Compound & Symmetry & Case & Method & Remark & Result \\
\hline
Y2Sc5N7 & R-3m & - & PET-OMat-S (machine-learned potential) & - & bulk modulus 179 GPa \\
YLa(11-20) & R3m, no. 160 & 5.5 Å film & DFT (PBEsol) & - & work function 2.06 eV \\
SnGeSi6O16 & Fmmm, no. 69 & - & rigid-ion Morse (force field) & - & shear modulus (Hill average) 138.4 GPa; Young's modulus (Hill average) 358.8 GPa; highest zone-centre vibration of the computed cell 1013 cm⁻¹; energy of mixing from GeSi3O8 and SnSi3O8 in the Pmmm structure -0.216 meV/atom \\
Al2CS & R3m & neutral O interstitial, 28-atom cell, from the pure elements & DFT (LDA) & doubtful: it includes the strain energy of another functional's geometry & formation energy -1.95 eV \\
TiZr2HfO8 & I-4, no. 82 & neutral Zr monovacancy (V_{Zr}) (4-fold site), 24-atom cell, from the pure elements & DFT (PBEsol) & - & formation energy 15.05 eV \\
Ir3CaSrO8 & R3m, no. 160 & Cl substitutional on O (Cl_{O}) (site 3 of 4), 1 in 16 & DFT (PBEsol) & - & lattice constant a 6.375 Å; lattice constant c 15.87 Å; mean distance from the doped site to its 2 nearest neighbours 2.350 Å; change in volume per atom 5.538 % \\
Cu5Au(001) & P2/m, no. 10 & 12.8 Å film & DFT (PBE) & - & mean distance to the nearest neighbour 2.579 Å; distance between the film's outermost nuclei 10.79 Å; shortest distance between two atoms 2.531 Å \\
ReW2O9 & P-3m1, no. 164 & - & revPBE & - & density of states within about 0.4 eV of the Fermi level 0.142 states/eV per atom \\